r²SCAN+U predicts that CsIn2PuI6 (P1) has a heat of formation of -1.15 eV/atom.
DFT (r2SCAN) gives Zr6CoRh5 (Immm) a heat of formation of -0.72 eV/atom.
r²SCAN+rVV10 gives Tl2AgNpCl8 (P2/m) a heat of formation of -1.43 eV/atom.
DFT (r2SCAN) gives Ca2Pd3Sn2 (C2/m) a heat of formation of -0.72 eV/atom.
DFT (r2SCAN) gives FeNi4Rh (Amm2) a heat of formation of -0.06 eV/atom.
DFT (r2SCAN) gives RuRh2Pt6 (C2/m) a heat of formation of -0.01 eV/atom.
DFT (r2SCAN) gives V2Ru5Ir (Amm2) a heat of formation of -0.21 eV/atom.
DFT (r2SCAN) gives PbSnWO6 (P-31c) a heat of formation of -1.91 eV/atom.